RuTi (space group Pm-3m), dissolved Y, rich limits set by the pure elements or spontaneous vacancies, ignoring other compounds / PBEsol on r2SCAN geometries (remark: the same calculation in r2SCAN missed its lab check; may not be converged with the cell's size; this route is in doubt) / activation energy for Ru-vacancy-mediated diffusion at equilibrium under Ru-rich conditions, referenced to the most stable site: 10.02 eV / Q (V_Ru mechanism, equilibrium, Ti-rich, from the most stable site): 5.49 eV
Al₃Ru₂ (space group I4/mmm, tetragonal), Na dissolved, rich limits set by the pure elements or spontaneous vacancies, ignoring other compounds / r2SCAN (remark: this method missed its lab check; this route is in doubt) / activation energy for Ru-vacancy-mediated diffusion at equilibrium under Ru-rich conditions, referenced to the most stable site: 6.40 eV / Q (V_Al mechanism, equilibrium, Ru-rich, from the most stable site): 3.05 eV / Q (V_Ru mechanism, equilibrium, Al-rich, from the most stable site): 3.37 eV / activation energy for Al-vacancy-mediated diffusion at equilibrium under Al-rich conditions, referenced to the most stable site: 6.40 eV